| compound | symmetry | system | functional | remark | result |
|---|---|---|---|---|---|
| orthorhombic AuAgCd2Pb2 | No. 22 | - | SevenNet-l3i5 (machine-learned potential) | doubtful: it relaxed to a cell whose proportions differ from the given one's by over 8%; without LO-TO splitting | highest zone-center phonon frequency 150 cm⁻¹ |
| WC-type NbN | P-6m2 | -0.5% biaxial strain in the (0001) plane | DFT (LDA) | - | lowest optical phonon at the zone centre (negative if imaginary) 541.0 cm⁻¹ |